Within DFT (r2SCAN), CaGeS₃O₁₂ (R3c, No. 161) is found to have an electrons per atom (filled shells, Ge 4s) of 0.6, a band centre from the valence band top (filled shells, Ge 4s) of -10.24 eV, an electrons per atom (filled shells, Ge 4p) of 1.1, a band centre from the valence band top (filled shells, Ge 4p) of -7.43 eV, an electrons per atom (filled shells, S 3p) of 1.2 and a band centre from the valence band top (filled shells, S 3p) of -6.17 eV.
Within r²SCAN+U+rVV10, CoC₄O₄·4H₂O (C2/c, No. 15) is found to have an electron mass (along c) of 1.5 m_e, an electron mass (along b) of 16 m_e and an electron mass (normal to the bc plane) of 36 m_e.